DFT results

rock-salt LaTe [Fm-3m], r2SCAN structure by HSE06 + Boltzmann transport with a constant relaxation time (remark: the same calculation in r2SCAN missed its lab check on Hall coefficients for a constant mean free path; without dispersion, so weakly bound layers or chains may lie too far apart) -> ordinary weak-field Hall coefficient at 295 K (negative if electron-like) -3.60 ×10⁻¹⁰ m³/C